DFT (r2SCAN) predicts that S incorporated on the Br sublattice in a sheet of rhodium tribromide (RhBr3) (1 out of 24) has a net magnetic moment of the simulation cell (spin only) of 1 μB and a maximum spin magnetic moment on a single atom of 0.435 μB.
DFT (r2SCAN) gives the (10-10) surface of ScZr8 (P6/mmm) (14.9 Å film) a γ_surf of 1.97 J m-2.